DFT results

r²SCAN+U predicts that the Mo2Mg4O9(112) surface (No. 15) has a H2O adsorption energy at a metal or metalloid cation site of -1.22 eV, a CO adsorption energy at a metal or metalloid cation site of -0.43 eV and a CO adsorption energy minus H2O adsorption energy on a metal/metalloid cation of 0.79 eV.